Mo3Al2Si4 [C2]; HSE; computed electronic band gap 0.00 eV
Sr₂GeO₄ [No. 40], (010) plane strained biaxially by -2%; HSE; computed electronic band gap 4.92 eV
alpha-WO₃ [No. 130], uniaxial strain ∥ [110]: +3%; GGA-PBEsol; computed electronic band gap 0.55 eV; vs expt.: unstrained WO3 (P21/c): band gap 2.7 eV
ordered La₃Zn₂Al₀.₅Ga₀.₅ [No. 139]; WC; computed electronic band gap 0.00 eV